GGA-PBEsol run on Ti₂WPt [Fm3̄m] finished: room-temperature resistivity = 13.0 uOhm cm
r²SCAN run on YLaSi2 [Pmc21], on the lattice of CaLaSi2 finished: room-temperature resistivity = 55.7 uOhm cm